crystal, symmetry, system, method, remark, result
monoclinic HfO2, -, "defect pair of hafnium-site tantalum and hafnium-site yttrium, charge -1, spin 1/2, about C1 symmetry, nucleus: Y with 7 O at 2.17 to 2.36 Å, part of the defect, 3.31 Å from the atom with the most spin", HSE06 hybrid DFT, hardly checked against measurements for such a metal; the isotropic part lacks core polarization, principal ⁸⁹Y hyperfine value (smallest in size) -1.04 MHz; principal ⁸⁹Y hyperfine value (middle in size) -1.16 MHz; principal ⁸⁹Y hyperfine value (largest in size) -1.54 MHz
"Br-for-OH exchanged GaN(10-10) at 2.0 per nm², with one OH on each top Ga and one H on each top N before the exchange", -, 0.99 nm² cell, r2SCAN+rVV10, -, highest occupied level of the slab's upper half (relative to vacuum) -7.01 eV; lowest unoccupied level of the slab's upper half (relative to vacuum) -4.07 eV
w-AlN, -, "defect pair of aluminum-site boron and aluminum-site calcium, charge 0, spin 1/2, about Cs symmetry, nucleus: N with 3 Al at 1.91 to 1.92 Å, with the most spin", PBEsol on HSE06 geometries, -, isotropic ¹⁴N hyperfine coupling a 18.1 MHz; axial ¹⁴N hyperfine coupling b (A∥ = a + 2b) 30.9 MHz; quadrupole coupling eQVzz/h of ¹⁴N 4.70 MHz; net spin on the atom (in its Voronoi cell) 0.689 electrons
amorphous In-Ga-Zn oxide (In:Ga:Zn = 1:3:2), -, nearest metal to an H on metal at an O vacancy holding one H (charge -1; with two electrons trapped on metals), r2SCAN ΔSCF, not checked against measurements; a learned potential made the glass; some sites may ionize in a larger cell; some sites aren't minima in HSE06; some sites include a lasting rearrangement of the glass; most sites are probably less stable than at charge +1, scatter (1σ) of the core-level Zn 2p binding-energy shift (over 9 sites where that is Zn) 0.26 eV
zinc-blende SiGe, -, "defect pair of a germanium vacancy and a germanium vacancy, an ordered alloy, net spin 1 μB at charge -1 and 0 μB at charge -2", DD-r2SCAN, the same atoms are lower as another defect; such values missed their lab check, "relaxation energy (charge -1, from the geometry of charge -2) 0.12 eV; Huang Rhys factor (charge -1, from the geometry of charge -2) 9.2; effective phonon energy (charge -1, along the -1/-2 configuration coordinate) 13 meV; relaxation energy (charge -2, from the geometry of charge -1) 0.24 eV; Huang Rhys factor (charge -2, from the geometry of charge -1) 15; effective phonon energy (charge -2, along the -1/-2 configuration coordinate) 16 meV"
amorphous indium gallium oxide with an atomic In:Ga ratio of 1:2, -, "O atom (bonded to 4 In; 3.77 Å from the defect) at interstitial H (charge +1; as a hydroxyl; nearest metals Ga at 2.4 Å, In at 2.8 Å, Ga at 2.8 Å, In at 3.0 Å and Ga at 3.1 Å)", r2SCAN meta-GGA, "not checked against measurements; a learned potential made the glass; without the cell's charged background, about 0.2 eV higher per unit of positive charge; with the core hole its sign may differ", initial-state O 1s binding-energy shift (relative to its element's mean in the defect-free film) 0.37 eV; initial-state O 1s binding-energy shift (relative to the same atom without the defect) 0.01 eV
"fragmentation of Si(CH3)3(OC(CH3)(CHC(CH3)(O))) adsorbed on Co(0001) into the surface species Si(CH3)3 and 2,4-pentanedionate", -, acac: acetylacetonate, harmonic transition-state theory on RPBE//rev-vdW-DF2, "the reactant is unbound in this method, so this means little", log10 of the forward rate constant in s⁻¹ (200 °C) -2.0; log10 of the forward rate constant in s⁻¹ (300 °C) 0.4; log10 of the forward rate constant in s⁻¹ (400 °C) 2.2
amorphous gallium zinc oxide with an atomic Ga:Zn ratio of 1:2, -, "O atom (neighbours Ga at 1.92 Å (which has 4 O), Zn at 1.99 Å (4 O), Zn at 2.00 Å (4 O), Zn at 2.01 Å (4 O)), defect-free, quenched sample 7, 1 eV broadening, energy scale calibrated to ZnO's measured peak", r2SCAN with a full core hole, not checked against measurements; a learned potential made the glass, peak cross-section of the O K-edge absorption (1st of 3 peaks) 1.09 Mb; peak cross-section of the O K-edge absorption (2nd of 3 peaks) 0.88 Mb; peak cross-section of the O K-edge absorption (3rd of 3 peaks) 0.72 Mb
NbAl3, I4/mmm, "dissolved In, rich limits set by the pure elements or spontaneous vacancies, ignoring other compounds", RPBE on r2SCAN geometries, the same calculation in r2SCAN missed its lab check, "equilibrium activation energy of diffusion by Al vacancies, from its most stable site (Nb-rich) 2.22 eV; equilibrium activation energy of diffusion by Al vacancies, from its most stable site (Al-rich) 2.78 eV"
an extra Ta atom in amorphous Ta36Si14N50, -, "relaxed from the largest voids, mean over sites", RPBE on r2SCAN geometries, "the same calculation in r2SCAN missed its lab check; a learned potential made the glass; an estimate, as the glass settled further at some sites; the glass settled further at some sites; other atoms move most in some hops; single hops understate the barrier to diffusion", solution energy at the easiest hop's saddle (against bulk Ta) 1.95 eV
bare (110)-oriented tantalum surface, -, "surface Ta atom (bonded to H and 10 Ta; level with the adsorbate-free surface's top heavy atom; one of 2 alike) beside reacted C2H4 (split into C2H2 (on Ta) and 2 × H (on Ta)), coverage 0.81 per nm²", r2SCAN ΔSCF on r2SCAN+rVV10 geometries, other products may be lower, "core-level Ta 4f7/2 binding energy (from the Fermi level, calibrated to one measured line) 21.93 eV; core-level Ta 4f7/2 binding-energy shift (relative to the substrate's own line) 0.36 eV; initial-state part of the Ta 4f7/2 shift (relative to the substrate's own line) 0.45 eV; final-state (screening) part of the Ta 4f7/2 shift (relative to the substrate's own line) -0.09 eV"
Si(OH)2(CH3)(OSiH3) + H3PO4 → CH4 + Si(OH)2(OSiH3)(OP(O)(OH)2) in aqueous solution, -, "undissociated molecules at 1 mol/L in pure water, no explicit solvent", LC-ωPBE-D3(BJ)/SMD//B3LYP-D4, checked against only a few measurements, Gibbs energy of reaction at 25 °C -90.6 kJ/mol
alpha-quartz GeO2, P3121, "Al on Ge's site next to Al on Ge's site, charge -1, spin 1/2, about C1 symmetry", DD-PBE0 on HSE06 geometries, -, net spin on all the Al atoms -0.01 electrons; net spin on all the Ge atoms 0.00 electrons; net spin on all the O atoms 1.01 electrons
H-covered 4H-SiC(0001), -, "reaction SiH4(g) + H* → SiH3* + H2(g) (exchange with a surface group; the molecule's Si atom gives one of its own H atoms to the leaving group, and takes the surface's) at a surface Si atom, 0.98 nm² cell", r2SCAN+rVV10, not checked against measurements, "reaction energy (from the separated reactants to the separated products, at the best site found) 0.17 eV"
gaseous As(SiMe3)Cl2, -, name: dichloro(trimethylsilyl)arsine, binary-encounter-Bethe (BEB) theory on G0W0 levels//ωB97X-D3(BJ), not checked against measurements, "electron-impact ionization rate coefficient (Maxwellian electrons, kT = 2 eV) 6.6e-16 m³/s; electron-impact ionization rate coefficient (Maxwellian electrons, kT = 3 eV) 5.4e-15 m³/s; electron-impact ionization rate coefficient (Maxwellian electrons, kT = 5 eV) 3.5e-14 m³/s; electron-impact ionization rate coefficient (Maxwellian electrons, kT = 10 eV) 1.8e-13 m³/s"
the aqueous cleavage of the Si-Si bond of Si(SiH3)3-SiH3 (a cluster model of silicon) by OH⁻ with N(CH3)4⁺, -, "3 further explicit waters, etchant at 1 mol/L, its parts already together, associative path", ωB97M-V/C-PCM//B3LYP-D4, this method missed its lab check; the change with temperature is unreliable, "log10 of the Eyring rate per bond in s⁻¹ (80 °C, 1 mol/L of preassociated etchant) 3.2"
reaction AlH(CH3)2* → AlH(CH3)* + CH3* on Al-terminated RuAl(100) precovered with 1.9 chd per nm², -, "1.61 nm² cell, chd: 1,3-cyclohexadiene", harmonic transition-state theory on RPBE//rev-vdW-DF2, -, "log10 of the forward rate constant in s⁻¹ (200 °C) 4.0; log10 of the forward rate constant in s⁻¹ (300 °C) 5.6; log10 of the forward rate constant in s⁻¹ (400 °C) 6.8; log10 of the backward rate constant in s⁻¹ (300 °C, per site at unit coverages) 5.7; log10 of the reaction probability per collision from the gas (300 °C, if the layer doesn't block it) -4.9"
OH-terminated α-cristobalite SiO2(101) with 4.9 single Si-OH groups per nm², -, "band of the C-C stretch of CH3 bonded to C (mixed with the rock of CH3 bonded to C; one mode per cell) at the reacting site before the step O-Ru(EtCp)* + N2H4 → O-Ru(NHNH2)* + EtCpH (earlier: Ru(EtCp)(dmpd) binds at O-H and loses dmpd as Hdmpd; dmpd = 2,4-dimethylpentadienyl), 1.6 nm² cell", rev-vdW-DF2, not checked against measurements, "infrared intensity (per cell, field normal to the surface) 0.0 km/mol"
β-Si3N4(0001) with 6.0 NH2/nm² and 6.0 NH/nm², -, "band of the antisymmetric Si-N stretch of N bonded to Hf and two Si (one mode per cell) at the reacting site after the step N-H* + HfBr4 → N-HfBr3* + HBr, 1.5 nm² cell", GGA-PBEsol, not checked against measurements; the product may have lower forms, "infrared intensity (per cell, field normal to the surface) 35 km/mol"
V_O + N near the interface of a-HfO2 on a-In3GaZn2O8, -, 0.0 Å into the amorphous HfO2 from interface 2, HISS, one site in one model; includes a wider rearrangement of the stack; a lower structure may be missing; a nearby site is lower; a lower state of another sort isn't counted; not checked against measurements, binding energy (positive if bound) relative to a free N atom (Fermi level at the VBM of amorphous In3GaZn2O8) 6.46 eV
"I-doped SnO2 (P42/mnm, 3.12% of O sites substituted, 1.7×10²¹ cm⁻³)", -, "periodic array of neutral dopants, at the undoped r2SCAN lattice, site symmetry m, no spin-orbit coupling", TASK on r2SCAN geometries, "not checked against measurements; the host is distorted throughout the cell; another form is close in energy, and other methods may prefer it", Fermi level above the conduction band edge (undoped host with as many electrons in jellium) 1.505 eV
the gas-phase insertion SiH(CH3)3 + SiHCl → CH3SiH(CH3)SiHClCH3, -, -, PBE0-D3(BJ)//ωB97X-D3(BJ), -, reaction enthalpy at 298 K -209.4 kJ/mol
amorphous InGaZnO4, -, "O atom (bonded to 1 In, 1 Ga and 1 Zn; 2.68 Å from the defect) at interstitial H (charge +1; as a hydroxyl; nearest metals Ga at 2.5 Å, Ga at 2.5 Å, In at 2.8 Å, In at 2.8 Å and Ga at 3.2 Å)", r2SCAN meta-GGA, "such values missed their lab check; a learned potential made the glass; includes a lasting rearrangement of the glass; the sign means little, as η is near 1", quadrupole coupling C_Q of ¹⁷O -4.91 MHz; field-gradient asymmetry η 0.91
"ZrO2, tetragonal, S.G. P42/nmc, cation sites 6.25% Ca and 6.25% Mo", -, "stress-free, one quasi-random Zr28Ca2Mo2O64 cell", r2SCAN+rVV10, not checked against measurements, Hill bulk modulus 172 GPa; Hill shear modulus 47 GPa
bare (111)-oriented nickel surface, -, "ordered monolayer of C6H6O (R-OH → RO* + ½ H2, R = phenyl), 3.85 molecules per nm², 2 per cell", BEEF-vdW on rev-vdW-DF2 geometries, "not checked against measurements; uncertain by about 0.2 μB; a ring has leant over, and binds through its carbons", change in the ferromagnetic slab's spin moment on coating -0.5 μB per molecule
rutile GeO2 (P42/mnm) with W on 4.17% of the Ge sites (1.5×10²¹ cm⁻³), -, "periodic array of neutral dopants, at the undoped r2SCAN lattice, site symmetry mmm, no spin-orbit coupling", HSE06 on r2SCAN geometries, "not checked against measurements; another form is close in energy, and other methods may prefer it", theoretical mean energy of the second-lowest majority-spin impurity band in the gap (above the valence band edge) 3.02 eV; theoretical bottom of the second-lowest majority-spin impurity band in the gap (above the valence band edge) 2.99 eV; theoretical top of the second-lowest majority-spin impurity band in the gap (above the valence band edge) 3.06 eV; filling of the second-lowest majority-spin impurity band in the gap 100 %; share on W of the second-lowest majority-spin impurity band in the gap 70 %; share on W's neighbors of the second-lowest majority-spin impurity band in the gap 20 %
amorphous GeSe2, -, "reaction Ge-Se + H2S → Ge-SH + H-Se of one molecule with one Ge-Se bond, at one 2.39 Å bond picked as typical, with the attacked Ge bonded to 4 Se, and the leaving Se to 2 Ge at an angle of 80° to the bond", r2SCAN on r2SCAN+rVV10 geometries, the same calculation in r2SCAN+rVV10 missed its lab check on reaction energies; a learned potential made the glass, "reaction energy (from the free gas and the empty glass, negative if favourable) 0.73 eV"
gas-phase formation of Hf(NH2)4 and CH3OH from Hf(CH3O)(NH2)3 and NH3 by protonolysis, -, -, PBE0-D3(BJ)//ωB97X-D3(BJ), the same calculation in ωB97M-V missed its lab check on transition metals' reaction enthalpies, reaction enthalpy at 298 K 75.5 kJ/mol
Al2O3 on GaN(0001), -, "O vacancy with added 2 F (charge 0; 0.7 Å into the amorphous Al2O3 from the interface at the Ga face (0001) of GaN; nearest its centre are F at 0.9 Å, F at 1.4 Å and Ga at 1.8 Å) in a stack", PBEsol on HSE06 geometries, atoms' shifts narrowly missed their lab check; one small model of the interface; the glass has partly ordered, "initial-state Ga 2p binding-energy shift caused by the defect (one atom 1.8 Å from the defect's centre) 0.35 eV; initial-state Al 2p binding-energy shift caused by the defect (one atom 2.1 Å from the defect's centre) 0.44 eV; initial-state Al 2p binding-energy shift caused by the defect (one atom 2.4 Å from the defect's centre) 0.11 eV; initial-state O 1s binding-energy shift caused by the defect (one atom 2.6 Å from the defect's centre, the lower in value of 2 sorts there) -0.40 eV; initial-state O 1s binding-energy shift caused by the defect (one atom 2.6 Å from the defect's centre, the higher in value of 2 sorts there) 0.08 eV; initial-state N 1s binding-energy shift caused by the defect (one atom 2.7 Å from the defect's centre) 0.09 eV"
theta-Al2O3, -, "defect pair of oxygen-site fluorine and aluminum-site gallium, charge 0, spin 1/2, on the Al site with 4 O at a mean 1.77 Å and the O site with 3 Al at a mean 1.83 Å, about Cs symmetry, nucleus: O with 3 Al at 1.76 to 1.88 Å, 3.19 Å from the atom with the most spin, mean of 2 alike", r2SCAN on HSE06 geometries, this charge is never the stable one; in a test radical the isotropic part was over 25% off the all-electron value, isotropic ¹⁷O hyperfine coupling a -22.3 MHz; axial ¹⁷O hyperfine coupling b (A∥ = a + 2b) -2.40 MHz
post-reaction complex of the gas-phase protolysis NbF5 + HBr → NbBrF4 + HF, -, singlet, ωB97X-D3(BJ), -, entropy at 298 K and 1 bar relative to the separated reactants -121.8 J/(mol K); total Hirshfeld charge on the first reactant's atoms -0.02 e
beta-Ga2O3, C2/m, "Be on Ga's site next to Ge on Ga's site, charge 0, on the Ga site with 4 O at 1.84 to 1.87 Å, atom: O with 1 Be at 1.73 Å, 1 Ge at 1.76 Å and 1 Ga at 2.00 Å, 1.7 Å from the defect", r2SCAN meta-GGA, -, Bader charge of O (ground state) -1.36 e; change in the Bader charge of O (from the perfect crystal) -0.06 e